Simulation summary

Within DFT (PBE), ZrTi2N3 (Immm) (-0.5% biaxial strain in the (010) plane) is found to have a density of states within about 0.2 eV of the Fermi level of 0.424 states/eV per atom, an energy relative to the unstrained cell of 1.021 meV/atom and a mean in-plane stress, positive in tension of -3.053 GPa.